First-principles data

Within ωB97M-V/SMD//B3LYP-D4, the first transition state in the aqueous cleavage of the Si-C bond of Si(OH)3-CH3 (a cluster model of a low-k organosilicate) by water (helped by ethylenediamine) (3 further explicit waters, etchant at 1 mol/L, associative path; at this point: Si-O forms and H transfer) is found to have a Wiberg bond order between the central Si and the leaving C of 0.77, a q_IAO(central Si) of 1.77 e, an IAO-derived partial atomic charge on the C being displaced of -0.92 e and a WBI(Si–O, forming) of 0.33. Within ωB97M-V/SMD//B3LYP-D4, the second transition state in the aqueous cleavage of the Si-C bond of Si(OSiH3)(OH)2-CH3 (a cluster model of a low-k organosilicate) by OH⁻ (3 further explicit waters, etchant at 1 mol/L, associative path; at this point: Si-C breaks and H transfer) is found to have a Wiberg bond order between the central Si and the leaving C of 0.19, a q_IAO(central Si) of 1.88 e and an IAO-derived partial atomic charge on the C being displaced of -1.10 e. Within ωB97M-V/SMD//B3LYP-D4, the intermediate in the aqueous cleavage of the Si-C bond of Si(OH)3-CH2OH (a cluster model of a low-k film, as made or after a plasma) by HF2⁻ (3 further explicit waters, etchant at 1 mol/L, associative path; at this point: adduct) is found to have a Wiberg bond order between the central Si and the leaving C of 0.73, a q_IAO(central Si) of 1.80 e, an IAO-derived partial atomic charge on the C being displaced of -0.48 e and a Wiberg bond index of the newly formed Si–F bond of 0.44. Within ωB97M-V/SMD//B3LYP-D4, the first transition state in the aqueous cleavage of the Si-C bond of Si(CH2SiH3)2F-CH2SiH3 (a cluster model of SiC or SiCO) by HF (3 further explicit waters, etchant at 1 mol/L, associative path; at this point: Si-F forms and 2 H transfers) is found to have a Wiberg bond order between the central Si and the leaving C of 0.80, a q_IAO(central Si) of 1.59 e, an IAO-derived partial atomic charge on the C being displaced of -1.07 e and a WBI(Si–F, forming) of 0.27. the intermediate in the aqueous cleavage of the Si-C bond of SiF3-CH2SiH3 (a cluster model of SiC or SiCO) by OH⁻ (3 further explicit waters, etchant at 1 mol/L, associative path; at this point: adduct) was studied in ωB97M-V/SMD//B3LYP-D4, where its Wiberg bond order between the central Si and the leaving C equals 0.74, its q_IAO(central Si) equals 1.91 e, its IAO-derived partial atomic charge on the C being displaced equals -1.13 e and its Wiberg bond index of the newly formed Si–O bond equals 0.68. the intermediate in the aqueous cleavage of the Si-C bond of SiF-CH2 at a corner of the cage Si4(CH2)6, whose other corners bear H (a cluster model of SiC) by F⁻ (3 further explicit waters, etchant at 1 mol/L, associative path; at this point: adduct) was studied in ωB97M-V/SMD//B3LYP-D4, where its Wiberg bond order between the central Si and the leaving C equals 0.78, its q_IAO(central Si) equals 1.61 e and its IAO-derived partial atomic charge on the C being displaced equals -1.09 e. Within ωB97M-V/SMD//B3LYP-D4, the first intermediate in the aqueous cleavage of the Si-C bond of SiF3-CH(SiH3)2 (a cluster model of SiC or SiCO) by OH⁻ (3 further explicit waters, etchant at 1 mol/L, associative path; at this point: adduct) is found to have a Wiberg bond order between the central Si and the leaving C of 0.71, a q_IAO(central Si) of 1.91 e, an IAO-derived partial atomic charge on the C being displaced of -1.30 e and a Wiberg bond index of the newly formed Si–O bond of 0.69. the intermediate in the aqueous cleavage of the Si-C bond of SiF3-CH2SiH3 (a cluster model of SiC or SiCO) by acid hydrolysis with H3O⁺ (3 further explicit waters, etchant at 1 mol/L, associative path; at this point: adduct) was studied in ωB97M-V/SMD//B3LYP-D4, where its Wiberg bond order between the central Si and the leaving C equals 0.78, its q_IAO(central Si) equals 1.95 e, its IAO-derived partial atomic charge on the C being displaced equals -1.14 e and its Wiberg bond index of the newly formed Si–O bond equals 0.35. the transition state in the aqueous cleavage of the Si-C bond of Si(OH)3-CH2Cl (a cluster model of a low-k film, as made or after a plasma) by acid hydrolysis with H3O⁺ (3 further explicit waters, etchant at 1 mol/L, direct path with no adduct; at this point: Si-O forms, Si-C breaks and 2 H transfers) was studied in ωB97M-V/SMD//B3LYP-D4, where its Wiberg bond order between the central Si and the leaving C equals 0.32, its q_IAO(central Si) equals 1.86 e, its IAO-derived partial atomic charge on the C being displaced equals -0.70 e and its WBI(Si–O, forming) equals 0.45.